{"compound": "Ru2LaGeSi", "space_group": "I4mm", "system": "on the lattice of LaCo2GeSi", "method": "GGA-PBEsol", "density of states within about 0.2 eV of the Fermi energy [states/eV per atom]": 0.573, "Drude plasma energy ħω_p averaged over directions [eV]": 4.707, "basal-plane Drude plasma energy ħω_p [eV]": 4.021, "Drude ħω_p (c-axis component) [eV]": 5.842, "(ρλ)_avg over directions [10⁻¹⁶ Ω m²]": 11.83, "product of resistivity and electron mean free path in the ab plane [10⁻¹⁶ Ω m²]": 14.93}
{"compound": "SnCdK2S4", "space_group": "I-4", "system": "at 1 GPa", "method": "LDA", "mean atomic volume [Å³ per atom]": 25.4}
{"compound": "ZnNa2KH5", "space_group": "Immm", "system": "-0.5% biaxial strain in the (001) plane", "method": "r2SCAN+D3(BJ)-ATM", "mean atomic volume [Å³ per atom]": 12.5}
{"compound": "Pb2Cd2AsP2Sb", "space_group": "C2", "method": "GGA-PBEsol", "formation energy per atom [eV atom⁻¹]": 0.12}
{"compound": "Ga3PAs2", "space_group": "Imm2", "system": "on the lattice of Al3PAs2", "method": "MVS", "calculated minimum direct energy gap [eV]": 2.439}
{"compound": "AlLiNaKH6", "space_group": "F-43m", "method": "SevenNet-l3i5 (machine-learned potential)", "Debye temperature from elastic constants [K]": 513.3}
{"compound": "Lu3C2", "space_group": "P-3m1", "method": "HSE", "density of states within about 0.2 eV of the Fermi energy [states/eV per atom]": 0.283}
{"compound": "IrSi2", "space_group": "Pnnm", "method": "HSE12s", "density of states within about 0.4 eV of the Fermi energy [states/eV per atom]": 0.238}
{"compound": "MoErRa2O6", "space_group": "Fm-3m", "method": "PBEsol+U", "magnetic moment per atom [μB/atom]": 0.29}
{"compound": "GaCo2Zn", "space_group": "Fm-3m", "method": "rev-vdW-DF2", "remark": "without LO-TO splitting", "top zone-centre optical mode [1/cm]": 262}
{"compound": "cadmium cyanamide", "space_group": "R-3m", "system": "+1.6% biaxial strain in the (11-20) plane", "method": "TM", "energy relative to the unstrained structure [meV atom⁻¹]": 3.620, "⟨σ∥⟩ (tension positive) [GPa]": 2.873}
{"compound": "AlNiRuMn", "space_group": "F-43m", "method": "r2SCAN+rVV10", "density of states within about 0.2 eV of the Fermi energy [states/eV per atom]": 0.404, "mean magnitude of the group velocity on the Fermi surface [10⁵ m/s]": 1.876, "electron spin polarization in an energy window around EF [%]": 78.73, "largest local magnetic moment (spin contribution) [Bohr magnetons]": 3.461}